When the gas-phase reaction SiHCl3 → SiCl2 + HCl is calculated with transition-state theory on ωB97M(2)//PBE0-D3(BJ) (remark: not checked against measurements), the log10 of the high-pressure rate constant in s⁻¹ (200 °C) is -18.8, the log10 of the high-pressure rate constant in s⁻¹ (300 °C) is -13.0 and the log10 of the high-pressure rate constant in s⁻¹ (400 °C) is -9.0. We ran ωB97M-V//ωB97X-D3(BJ) on Br-atom loss on electron ionization of gaseous SiFClBr<sub>2</sub> (products: SiFClBr⁺ + Br + 2 e⁻) (remark: not checked against measurements) and found that its thermochemical threshold energy at 0 K is 11.91 eV. We ran r2SCAN molecular dynamics on the recoil ejection of Si from the surface of clean Si<sub>0.5</sub>Ge<sub>0.5</sub>(100)-p(2×2) surface with buckled dimers (kick along the outward normal to the Si atom, which has 2 Si-Ge and 1 Si-Si bonds to the surface and lies 0.90 Å below the highest atom, 1.22 nm² cell at 0 K, one trajectory after a recoil of 6.718 eV) and found that its kinetic energy of the Si along the normal (at 8.03 fs) is 6.03 eV, its kinetic energy of the Si along the normal (at 16.8 fs) is 4.88 eV, its kinetic energy of the Si along the normal (at 24.73 fs) is 4.20 eV, its kinetic energy of the Si along the normal (at 35.13 fs) is 3.14 eV, its kinetic energy of the Si along the normal (at 47.83 fs) is 1.82 eV and its kinetic energy of the Si along the normal (at 65.32 fs) is 0.93 eV. When polar orthorhombic (Pca21) Hf0.5Zr0.5O2 with Y on 6.25% of the cation sites, Ga on 6.25% of the cation sites and compensating vacancies on 3.12% of the O sites (stress-free, one quasi-random Hf14Zr14Y2Ga2O62 cell) is calculated with r2SCAN (remark: not checked against measurements), the lattice constant a is 5.269 Å, the lattice constant b is 5.056 Å and the lattice constant c is 5.108 Å. We ran transition-state theory on rev-vdW-DF2//r2SCAN+rVV10 on the reaction [C2H3O2]* + HfCp2Me2 → Me* + [C2H3O2]Hf(C5H5)2Me* (HfCp2Me2 = bis(cyclopentadienyl)dimethylhafnium) at a full inhibitor layer of acetic acid (bound by AcOH → C2H3O2* + ½ H2; 7.4 per nm²) on W (110), bare (1.48 nm² cell, gas at 10 Pa) (remark: not checked against measurements; from a constrained structure, not a true saddle; with estimated vibrations) and found that its Arrhenius activation energy of the reaction from the adsorbed state (250 °C) is 7.19 eV, its log10 of the rate constant of the reaction from the adsorbed state in s⁻¹ (250 °C) is -59.3 and its log10 of the reaction probability per collision (250 °C) is -74.2. When gaseous Ir(allyl)(CO)2 is calculated with ωB97M-V//PBE0-D3(BJ), the ground-state spin multiplicity is 1. We ran HSE06 on r2SCAN geometries on an In atom (bonded to 6 O; 2.60 Å from the defect) at interstitial H (charge +1; as a hydroxyl; nearest metals Zn at 2.5 Å, Zn at 2.6 Å, In at 2.6 Å, In at 2.6 Å and In at 2.8 Å) in amorphous In-Ga-Zn oxide (In:Ga:Zn = 5:1:6) (remark: such values missed their lab check, which had only other elements; a learned potential made the glass; the sign means little, as η is near 1) and found that its quadrupole coupling C_Q of ¹¹⁵In is 160 MHz. When an isolated neutral Mo–Tl atom pair (lowest electronic state found) is calculated with scalar-relativistic r2SCAN, the highest occupied orbital energy (2.6 Å apart) is -3.40 eV. We ran transition-state theory with Eckart tunneling on r2SCAN-D4//ωB97X-D3(BJ) on the gas-phase reaction C6H5NH2 + cyclo[OSiH2OSiH2OSiH2] → C6H5NHSiH2OSiH2OSiH2OH (second reactant: a molecular model of a siloxane ring of three Si; surface modeled: silica) (remark: not checked against measurements) and found that its log10 of the rate constant in cm³ molecule⁻¹ s⁻¹ (100 °C, high-pressure limit) is -31.3, its log10 of the rate constant in cm³ molecule⁻¹ s⁻¹ (200 °C, high-pressure limit) is -27.9, its log10 of the rate constant in cm³ molecule⁻¹ s⁻¹ (300 °C, high-pressure limit) is -25.7 and its log10 of the rate constant in cm³ molecule⁻¹ s⁻¹ (400 °C, high-pressure limit) is -24.1. We ran HSE06 on antimony incorporated on the tantalum sublattice in ferroelectric LiTaO<sub>3</sub> (R3c, #161) (with the pure elements as reservoirs) (remark: a hybrid suits this metal reservoir poorly; not checked against measurements) and found that its formation energy with Fermi level in mid gap is 5.58 eV, its most stable charge with Fermi level in mid gap is 0.00 e, its formation energy with Fermi level at valence band top (charge +2) is 4.36 eV, its formation energy with Fermi level at valence band top (charge 0) is 5.58 eV and its formation energy with Fermi level at valence band top (charge -2) is 14.62 eV. We ran transition-state theory on CCSD(T)//PBE0-D3(BJ) on the gas-phase reaction TiI4 + H2S → TiI3(SH) + HI (remark: not checked against measurements; the barrier from the reactants' complex may be much higher) and found that its log10 of the rate per molecule in s⁻¹ under 100 Pa of the co-reactant (200 °C) is -6.8, its log10 of the rate per molecule in s⁻¹ under 100 Pa of the co-reactant (300 °C) is -5.0 and its log10 of the rate per molecule in s⁻¹ under 100 Pa of the co-reactant (400 °C) is -3.7. We ran r2SCAN on silver at the [1-10] tilt Σ11 (332) symmetric coincidence-site-lattice grain boundary in FCC Cu (substituting for Cu 3.3 Å from the boundary plane, one solute atom per 1.20 nm²) (remark: this method missed its lab check) and found that its segregation energy from a substitutional site in bulk Cu (negative if bound) is -0.08 eV. We ran LDA on r2SCAN+rVV10 geometries on a free-standing (001) film of 6 cation layers cut from brookite (Pbca) TiO2 (indexed on a 9.2 × 5.4 × 5.1 Å cell, with 2 × (O added as a peroxide) on each face per 50 Å² cell) (remark: not checked against measurements) and found that its surface energy (mean of both faces, relative to the crystal and free O2 at 0 K) is 1.3 J/m², its energy change from the bare film (per O added as a peroxide, taking up O2, negative if favorable) is 0.011 eV and its magnitude of the difference between its faces' vacuum levels is 0.07 eV. When a substitutional nickel atom in diamond (C) (net spin 2 μB at charge 0 and 3 μB at charge -1) is calculated with HISS (remark: the spin is unsure; such values missed their lab check), the emission width at 0 K (electron capture at charge 0) is 0.25 eV and the emission width at 0 K (hole capture at charge -1) is 0.23 eV. When the 11 non-hydroxyl O atoms (those within 4 Å of the defect) at interstitial H (charge -1; as a hydroxyl; nearest metals Ga at 2.4 Å, In at 2.6 Å, Ga at 2.9 Å, Ga at 3.0 Å and Ga at 3.1 Å) in indium gallium oxide (amorphous, 1 In per 1 Ga) is calculated with r2SCAN (remark: not checked against measurements; a learned potential made the glass; metals trap two of the electrons, and in HSE06 such forms are almost never as stable as charge +1; includes a lasting rearrangement of the glass; without the cell's charged background, about 0.2 eV higher per unit of positive charge), the mean initial-state O 1s binding-energy shift (relative to the same atoms without the defect) is -0.07 eV. When the gas-phase reaction SiH3Cl + NH3 → SiH2Cl(NH2) + H2 is calculated with transition-state theory on ωB97M-V//PBE0-D3(BJ) (remark: not checked against measurements; the barrier from the reactants' complex may be much higher), the log10 of the rate per molecule in s⁻¹ under 100 Pa of the co-reactant (200 °C) is -12.4, the log10 of the rate per molecule in s⁻¹ under 100 Pa of the co-reactant (300 °C) is -9.7 and the log10 of the rate per molecule in s⁻¹ under 100 Pa of the co-reactant (400 °C) is -7.8.